Simulation summary

Experimentally, FeNi3 (phase not stated) has a Debye temperature of 400 K (calorimetric, approximate value, specific heat). DFT-PBEsol gives FeNi3 (P6_3/mmc) a Poisson's ratio (Voigt–Reuss–Hill average) of 0.308, a polycrystalline longitudinal sound velocity of 6.283 km s⁻¹, an aggregate shear-wave velocity V_S of 3.308 km s⁻¹ and a Debye temperature (elastic) of 501.4 K.

DFT-PBEsol predicts that PbCd3Te4 (Pm-3m) has a Poisson's ratio (Voigt–Reuss–Hill average) of 0.301, a polycrystalline longitudinal sound velocity of 3.327 km s⁻¹, an aggregate shear-wave velocity V_S of 1.774 km s⁻¹ and a Debye temperature (elastic) of 193.6 K.

DFT (r2SCAN) predicts that ZrPtPb (F-43m) has a Poisson's ratio (Voigt–Reuss–Hill average) of 0.310, a polycrystalline longitudinal sound velocity of 4.182 km s⁻¹, an aggregate shear-wave velocity V_S of 2.196 km s⁻¹ and a Debye temperature (elastic) of 258.8 K.

DFT-PBEsol gives TlNaGeF6 (F-43m) a Poisson's ratio (Voigt–Reuss–Hill average) of 0.316, a polycrystalline longitudinal sound velocity of 3.413 km s⁻¹, an aggregate shear-wave velocity V_S of 1.770 km s⁻¹ and a Debye temperature (elastic) of 235.3 K.

DFT-PBEsol gives AlCoPt (P6_3/mmc) a Poisson's ratio (Voigt–Reuss–Hill average) of 0.326, a polycrystalline longitudinal sound velocity of 5.081 km s⁻¹, an aggregate shear-wave velocity V_S of 2.582 km s⁻¹ and a Debye temperature (elastic) of 368.1 K.

DFT (r2SCAN) predicts that PbRhZrLi (F-43m) has a Poisson's ratio (Voigt–Reuss–Hill average) of 0.301, a polycrystalline longitudinal sound velocity of 4.531 km s⁻¹, an aggregate shear-wave velocity V_S of 2.418 km s⁻¹ and a Debye temperature (elastic) of 310.6 K.

In the lab, Ar (Fm-3m) shows a Poisson's ratio of 0.261 (solid, 76.8 K, Hill average of single-crystal elastic constants). rVV10 predicts that fcc Ar has a Poisson's ratio (Voigt–Reuss–Hill average) of 0.284.

DFT (r2SCAN) gives Zn2YAl (Fm-3m) a Poisson's ratio (Voigt–Reuss–Hill average) of 0.374, a polycrystalline longitudinal sound velocity of 4.401 km s⁻¹, an aggregate shear-wave velocity V_S of 1.975 km s⁻¹ and a Debye temperature (elastic) of 252.6 K.